{"formula": "Mn2Rh3Ge", "sg": "P-3m1", "case": "at a pressure of 6 GPa", "xc": "DFT-HSE06", "speed of sound (shear waves, polycrystal) [km/s]": 3.252, "Debye characteristic temperature from elastic data [K]": 453.1}
{"formula": "ZrTa2VS8", "sg": "P2/m", "xc": "vdW-DF2", "theoretical Eg [eV]": 0.00}
{"formula": "Kr", "sg": "P6_3/mmc", "case": "at a pressure of 2 GPa", "xc": "r²SCAN+rVV10", "atomic volume [A^3/atom]": 34.8}
{"formula": "MnBeSe2", "sg": "P-4m2", "case": "up-up-down spin configuration", "xc": "r²SCAN0", "theoretical Eg [eV]": 3.51}
{"formula": "NbWS3Se", "sg": "P3m1", "xc": "HSE06+D3(BJ)", "electronic DOS in a window of about ±0.4 eV centered on the Fermi energy [states/eV per atom]": 0.311}
{"formula": "Ti4FeCo3", "sg": "I4/mmm", "case": "ordering with I4/mmm symmetry, 50% of pairs unlike", "xc": "PET-OMat-S (machine-learned potential)", "atomic volume [A^3/atom]": 13.1}
{"formula": "Nb2CrRu", "sg": "Fm-3m", "xc": "r²SCAN+SOC", "electronic DOS in a window of about ±0.2 eV centered on the Fermi energy [states/eV per atom]": 0.406}
{"formula": "Y2SbTe", "sg": "P4/mmm", "xc": "DFT-r2SCAN", "atomic volume [A^3/atom]": 29.6}
{"formula": "Sc6InBAl4N12", "sg": "Cm", "xc": "GW (G₀W₀@r²SCAN)", "theoretical Eg [eV]": 3.02}
{"formula": "TaP2", "sg": "P6/mmm", "xc": "DFT-HSE06", "theoretical Eg [eV]": 0.00}
{"formula": "Ag3Zn2F7", "sg": "I4/mmm", "xc": "revTPSS", "effective mass of electrons [m_e]": 0.39}
{"formula": "RuAl5", "sg": "P4/mmm", "xc": "DFT-PBEsol", "bulk elastic modulus [GPa]": 101}